Calculated properties

With r²SCAN+rVV10, we obtain for F-43m LiZnP(110) on Pnma YScO3(001) a separation work of 1.45 J/m^2, a shortest nearest-neighbor distance across the interface of 1.93 angstrom and an interfacial dipole shift of 0.315 eV.
With r²SCAN+rVV10, we obtain for the hexagonal AlN(10-10)/cubic CaSe(100) interface a separation work of 0.838 J/m^2, a shortest nearest-neighbor distance across the interface of 2.43 angstrom and an interfacial dipole shift of 0.801 eV.
Calculations on the fcc Cu(100)/tetragonal XeIF7(001) interface with r²SCAN+rVV10 (remark: this method failed a lab check: work of separation) yield a separation work of 1.37 J/m^2.
Calculations on the rhombohedral Ga3PO7(11-20)/monoclinic La2SiO5(010) interface with r²SCAN+rVV10 yield a separation work of 1.74 J/m^2, a shortest nearest-neighbor distance across the interface of 1.76 angstrom and an interfacial dipole shift of 0.709 eV.